Calculated properties

Calculations on Ti3CrAl2 (P-3m1) with r²SCAN yield an E_f of -0.3 eV per atom.